{"formula": "Ni4Sb", "sg": "C2/c", "xc": "DFT-r2SCAN", "density [g/cc]": 9.76, "cohesive energy per atom [eV/atom]": 4.28, "N(E_F) [per eV per atom]": 0.895}